First-principles data

Task: estimate the DFT (r2SCAN) result for Pt2AgNiSi4 in Pm.
Answer: mean atomic volume 14.8 Å³/atom

Q: What does DFT (r2SCAN) give for beta-Pt₂Si (+3.38% shear, axes [0001] and [11̄00])?
A: The density of states within about 0.2 eV of the Fermi energy is 0.199 states/eV per atom, the E_strain is 4.947 meV/atom and the shear stress τ is 3.191 GPa.

Q: What does DFT (r2SCAN) give for Sc2InAgSe4 in P2/m?
A: The mean atomic volume is 23.7 Å³/atom.

Task: estimate the hybrid DFT (HSE06) result for RbY2TlSe4 in P-6m2 (+2% biaxial strain in the (11-20) plane).
Answer: a 4.238 Å, lattice constant c 16.06 Å, calculated density 5.293 g cm⁻³, mean distance to the closest neighbouring atom 3.022 Å, shortest center-to-vertex distance in the Se coordination polyhedron 2.884 Å and largest Se–ligand distance in the first coordination shell 2.916 Å

Task: estimate the RPA@r2SCAN result for Ni₃PtS₆ in R3.
Answer: E_f -0.38 eV per atom

Q: What does TASK give for Au₃AsS₄ in I4̄2m?
A: The density of states within about 0.2 eV of the Fermi energy is 0.061 states/eV per atom.

Q: What does DFT-LDA give for Pt₂TiLi in P4/mmm?
A: The E_f is -0.81 eV per atom.

Task: estimate the WC result for CrO in P4₂/mmc ((001) plane strained biaxially by -2.4%, remaining dimensions unchanged).
Answer: maximum site-projected spin moment 2.863 μ_B